AuNi3Sn4 (P2/m) / SevenNet-l3i5 (machine-learned potential) / bulk elastic modulus: 104 GPa
Nb4SeTe7 (Pm) / PBE+D3(BJ) / density ρ: 7.483 g/cm³ / mean NN distance: 2.757 Å / unit-cell parameter a: 6.597 Å / cell length b: 3.451 Å / c-axis lattice parameter: 13.10 Å / angle β between the conventional lattice vectors a and c: 90.88 deg
In5P3As2 (R3m) / LDA / formation enthalpy: -0.20 eV atom⁻¹
Ti3Ni4 (R-3), +3.38% shear strain between [11-20] and [1-100] / LDA / average DOS within approximately ±0.4 eV of the Fermi level: 0.902 states/eV per atom